- antimony(III) telluride, substitutional Bi on the Te site (6-fold site) in a sheet, in-plane strain ε_xx = ε_yy = -0.5%, 8.33% Bi: PW91 workfunction 4.52 eV
- HfRu, (110) film, about 9 Å thick, with Al for the outermost Hf: PBE DOS near E_F (about ±0.2 eV) 0.566 states/eV per atom
- (010)-oriented HfGeN₂O surface in Cc, no. 9, 6.2 Å thick film: PBE ionisation energy 4.98 eV
- ordered In₀.₅Ga₀.₅Se in Cm, no. 8: PBE+D3(BJ) average electron effective mass 0.08 m0
- HfSi₂N₄ in P2₁/m, no. 11: PET-OMat-S (machine-learned potential) formation enthalpy -1.20 eV per atom
- NbV intermetallic in Cmmm, no. 65, (010) surface, 18.6 Å thick film: PBEsol (remark: doubtful: it includes the strain energy of another functional's geometry) surface energy σ 2.45 J/m2
- yttrium lutetium oxide YLuO₃ in P6₃/mmc, no. 194, (11-20) surface, 5.5 Å thick film: PBEsol ionisation energy 4.17 eV
- NbSTe in R3m, no. 160: LDA DOS near E_F (about ±0.2 eV) 0.828 states/eV per atom, mean carrier speed at the Fermi energy 3.299 10⁵ m/s
- (11-20)-oriented In₃P₂As surface in P3m1, no. 156, 8.5 Å thick film: PBE ionisation energy 5.12 eV
- Nb₂W₂Al₁₁Zn intermetallic in Cm, no. 8, pair in the close arrangement: PET-OMAD-S (machine-learned potential) pairwise interaction energy ΔE_int (positive = repulsive) 0.144 eV
- ordered AlAs₀.₅P₀.₅ in P3m1, no. 156: HSE06@PBE computed smallest direct gap 2.684 eV
- (11-20)-oriented ordered Sc₀.₅In₀.₅N surface in P3m1, no. 156, 7.1 Å thick film: PW91 (remark: doubtful: it includes the strain energy of another functional's geometry) surface energy σ 1.42 J/m2
- TiSnSe4 in P2/m, sheet, 2 layers: optB88-vdW (remark: doubtful: the cells may differ in a second way, such as a distortion that only some of them made, so their differences needn't come from the stated change) DOS near E_F (about ±0.2 eV) 0.255 states/eV per atom
- ZnO in F-43m, (110) surface, 8.0 Å film: HSE06@PBE computed smallest direct gap 2.881 eV; vs measured: bulk ZnO (zinc blende, F-43m): band gap = 3.27 eV
- (11-20)-oriented ZnGeCSe surface in R3m, no. 160, 3.5 Å thick film: PBE CBM depth below vacuum 3.59 eV
- NiW in P4/mmm, (110) surface, 7.5 Å film: PBEsol average nearest-neighbor distance ⟨d_NN⟩ 2.519 angstrom, height difference between the highest and lowest nuclei in the film 5.493 angstrom, shortest interatomic distance 2.480 angstrom
- HfZrN₂Cl₂ in C2/m, no. 12: PBE+D3(BJ) harmonic average of the effective mass of holes over crystal directions 0.949 m0
- Fe₂PtPd intermetallic in Pmmm, no. 47, (110) surface, 4.3 Å thick film: PBEsol net spin moment 1.75 Bohr magnetons per atom
- ZrTi3O8 in Cm: r²SCAN computed band gap E_g 2.67 eV
- ordered Hf₀.₇₅Zr₀.₂₅S₂ in P-3m1, no. 164, two-dimensional crystal, 2L: PBE0@PBE ionisation energy 7.24 eV
- (100)-oriented alpha-cadmium sulphate surface, 6.5 Å thick film: PBEsol computed smallest direct gap 3.402 eV
- open-framework Si (Si24) in Cmcm, (001) surface, 6.4 Å film, hydrogen-capped: AM05 ionisation energy 4.41 eV
- MgLuYAl intermetallic in F-43m, no. 216: PBEsol K_0 60 GPa
- barium strontium tin oxide Ba₂SrSn₃O₉ in P-3m1, no. 164: PBE crystal density 6.678 g cm⁻³, average nearest-neighbor distance ⟨d_NN⟩ 2.242 angstrom, lattice constant a 5.871 angstrom, length of lattice vector c 7.183 angstrom, mean bond length at the Ba site for 12-fold coordination 2.944 angstrom, mean bond length at the Sr site for 12-fold coordination 2.916 angstrom